LaWN3 (Cmcm)
functional: MS2
remark: doubtful: it includes the strain energy of another functional's geometry
E<sub>form</sub>: -0.95 eV atom⁻¹

monoclinic WNbGe<sub>2</sub>Si<sub>2</sub> (#8)
functional: optB88-vdW
remark: doubtful: it includes the strain energy of another functional's geometry
E<sub>form</sub>: -0.13 eV atom⁻¹

monoclinic Hf<sub>2</sub>VCN<sub>2</sub> (#8)
functional: LDA
remark: doubtful: it includes the strain energy of another functional's geometry
E<sub>form</sub>: -1.17 eV atom⁻¹

cubic Ba<sub>2</sub>RuTlO<sub>6</sub> (#225)
functional: r²SCAN
remark: not the ground state
E<sub>form</sub>: -1.91 eV atom⁻¹

Sn3S2Se2Te2 (P3m1)
functional: rVV10
E<sub>form</sub>: -0.24 eV atom⁻¹

cubic Fr<sub>2</sub>KLaI<sub>6</sub> (#225)
functional: SG4
E<sub>form</sub>: -1.57 eV atom⁻¹

tetragonal MgLa<sub>3</sub>Y<sub>2</sub> (#123)
functional: vdW-DF-cx
remark: doubtful: it includes the strain energy of another functional's geometry
E<sub>form</sub>: 0.00 eV atom⁻¹

orthorhombic Ta<sub>2</sub>AsP (#26)
functional: mBEEF
E<sub>form</sub>: -0.62 eV atom⁻¹

tetragonal VPt<sub>5</sub> (#123)
functional: TM
E<sub>form</sub>: -0.26 eV atom⁻¹

Zr3N4 (Fd-3m)
functional: optB86b-vdW
E<sub>form</sub>: -1.72 eV atom⁻¹

orthorhombic Ca<sub>4</sub>SiGeO<sub>8</sub> (#22)
functional: r2SCAN+D3(BJ)
E<sub>form</sub>: -3.09 eV atom⁻¹

rhombohedral InGa<sub>3</sub>P<sub>3</sub>Bi (#160)
functional: MACE-MPA-0 (machine-learned potential)
E<sub>form</sub>: -0.23 eV atom⁻¹

cubic CaMgZnAl (#216)
functional: PET-MAD-S 1.6 (machine-learned potential)
E<sub>form</sub>: -0.14 eV atom⁻¹

orthorhombic BaSrCuAs<sub>2</sub> (#36)
functional: HSE06
E<sub>form</sub>: -0.89 eV atom⁻¹

tetragonal CaEu<sub>2</sub>Zn<sub>2</sub>Ga (#107)
functional: GGA-PBEsol
E<sub>form</sub>: -0.34 eV atom⁻¹

orthorhombic BaPdPt<sub>2</sub>O<sub>6</sub> (#65)
functional: optB88-vdW
E<sub>form</sub>: -1.20 eV atom⁻¹

tetragonal Sc<sub>7</sub>InN<sub>8</sub> (#123)
functional: r²SCAN
E<sub>form</sub>: -1.90 eV atom⁻¹

orthorhombic TiRuAl<sub>4</sub> (#38)
functional: GGA-PBEsol
E<sub>form</sub>: -0.44 eV atom⁻¹

cubic AlVO<sub>4</sub> (aluminum vanadate) (#216)
functional: MS2
E<sub>form</sub>: -2.58 eV atom⁻¹

Cr3Bi2 (R-3m)
functional: HSE06
E<sub>form</sub>: 1.08 eV atom⁻¹

tetragonal Zr<sub>2</sub>Si<sub>3</sub>C<sub>5</sub> (#119)
functional: r²SCAN
E<sub>form</sub>: -0.19 eV atom⁻¹

triclinic K<sub>3</sub>ZnF<sub>6</sub> (#2)
functional: GGA-PBEsol
E<sub>form</sub>: -2.39 eV atom⁻¹

monoclinic Cd<sub>2</sub>MnI<sub>2</sub>Cl<sub>4</sub> (#12)
functional: r2SCAN+rVV10
E<sub>form</sub>: -1.34 eV atom⁻¹

Mg5HgO6 (C2/m)
functional: LDA
E<sub>form</sub>: -2.37 eV atom⁻¹